Computed values

F6NaRu [#148], biaxially strained by +0.5% in the (0001) plane by DFT (r2SCAN) => largest on-site spin moment 1.841 μB, energy difference ΔE with respect to the unstrained lattice 0.022 meV/atom, mean biaxial stress (tension positive) 0.050 GPa